compound & case & functional & remark & minimum energy thermochemically required for the reaction at 0 K [eV] \\
\hline
gas-phase dissociative ionization e⁻ + Co(OMe)2 → Co(OMe)⁺ + OCH3 + 2 e⁻ & - & r2SCAN-D4//ωB97X-D3(BJ) & not checked against measurements & 11.42 \\
gas-phase DEA reaction AlH2(SH) + e⁻ → AlH(SH) + H⁻ & - & CCSD(T)//ωB97X-D3(BJ) & not checked against measurements & 2.85 \\
dissociative electron capture by CH2FCF2 in the gas phase giving CF2 + CH2F⁻ & parent molecule: 1,1,2-trifluoroethyl radical & B2GP-PLYP-D3(BJ)//ωB97X-D3(BJ) & not checked against measurements & 2.35 \\
gas-phase dissociative electron attachment e⁻ + RhCp(CO)(NMe3) → RhCp(CO)⁻ + NMe3 & - & B2GP-PLYP-D3(BJ)//ωB97X-D3(BJ) & not checked against measurements & -0.04 \\
gas-phase dissociative ionization e⁻ + Rh(C5Me5)(C2H4) → Rh(C2H4)⁺ + C5Me5 + 2 e⁻ & - & PBE0-D3(BJ)//ωB97X-D3(BJ) & not checked against measurements & 10.23 \\
gas-phase DEA reaction PH2 + e⁻ → PH + H⁻ & - & CCSD(T)//ωB97X-D3(BJ) & not checked against measurements & 2.52 \\
gas-phase dissociative ionization e⁻ + SiEt(NMe2) → SiEt⁺ + NMe2 + 2 e⁻ & - & CCSD(T)//ωB97X-D3(BJ) & not checked against measurements & 10.88 \\
CoI(g) + e⁻ → Co⁻(g) + I(g) & - & ωB97M-V//ωB97X-D3(BJ) & not checked against measurements; includes a large, rough spin-orbit shift & 1.93 \\
the gas-phase ion-pair formation e⁻ + C6F14 → n-C4F9⁺ + C2F5⁻ + e⁻ & parent molecule: perfluorohexane & ωB97M-V//ωB97X-D3(BJ) & not checked against measurements & 10.63 \\
gas-phase dissociative ionization e⁻ + nBuNH2 → nPr + CH2NH2⁺ + 2 e⁻ & parent molecule: butylamine & ωB97M-V//ωB97X-D3(BJ) & - & 9.65 \\
gas-phase dissociative attachment (e + InF(NH2)2 → NH2 + InF(NH2)⁻) & - & B2GP-PLYP-D3(BJ)//ωB97X-D3(BJ) & not checked against measurements & 0.52 \\
gas-phase dissociative electron attachment e⁻ + InH2(NEt2) → InH2⁻ + NEt2 & - & r2SCAN-D4//ωB97X-D3(BJ) & not checked against measurements & 1.10 \\
gas-phase dissociative ionization e⁻ + WOF4(NHMe2) → WF4(NHMe2) + O⁺ + 2 e⁻ & - & PBE0-D3(BJ)//ωB97X-D3(BJ) & not checked against measurements & 20.91 \\
the gas-phase ion-pair formation e⁻ + SnMe3(Me-amd) → SnMe2(Me-amd)⁺ + CH3⁻ + e⁻ & Me-amd: N,N'-dimethylacetamidinato & ωB97M-V//ωB97X-D3(BJ) & not checked against measurements & 7.63 \\
reaction Co(PF3)3(g) + e⁻ → Co(PF3)2⁺(g) + PF3(g) + 2e⁻ & - & ωB97M-V//ωB97X-D3(BJ) & not checked against measurements & 7.91 \\
gas-phase dissociative electron attachment e⁻ + Te(OH)(OiPr) → Te(OiPr) + OH⁻ & - & r2SCAN-D4//ωB97X-D3(BJ) & not checked against measurements & 1.15 \\
the gas-phase dissociative ionization e⁻ + ZrCl3(O2CH) → ZrCl3⁺ + O2CH + 2 e⁻ & - & r2SCAN-D4//ωB97X-D3(BJ) & not checked against measurements & 12.77 \\
ion-pair production in the gas phase (e + CrO2Br2 → CrOBr2⁺ + O⁻ + e) & - & ωB97M-V//ωB97X-D3(BJ) & not checked against measurements; unsure, as CCSD(T) disagrees; the double hybrid and the other functionals disagree; spin-contaminated & 12.30 \\
gas-phase dissociative electron attachment e⁻ + SiHMe → SiH⁻ + CH3 & - & r2SCAN-D4//ωB97X-D3(BJ) & not checked against measurements & 1.44 \\
the gas-phase dissociative electron attachment e⁻ + BCl2(NMe2) → BCl2⁻ + NMe2 & - & PBE0-D3(BJ)//ωB97X-D3(BJ) & not checked against measurements & 4.02 \\
gas-phase reaction e + TaFCl2 → TaCl2 + F⁺ + 2e & - & B2GP-PLYP-D3(BJ)//ωB97X-D3(BJ) & not checked against measurements; a ground state's spin is unsure & 23.80 \\
gas-phase dissociative electron attachment e⁻ + InMeI2 → InI2 + CH3⁻ & - & CCSD(T)//ωB97X-D3(BJ) & not checked against measurements & 2.47 \\
gas-phase dissociative ionization e⁻ + FeCp(SiH3)(CO)2 → FeCp(CO)2⁺ + SiH3 + 2 e⁻ & - & r2SCAN-D4//ωB97X-D3(BJ) & not checked against measurements; the double hybrid and the other functionals disagree & 9.92 \\
the gas-phase dissociative electron attachment e⁻ + C2F5 → C2F4 + F⁻ & parent molecule: pentafluoroethyl radical & r2SCAN-D4//ωB97X-D3(BJ) & not checked against measurements & 0.05 \\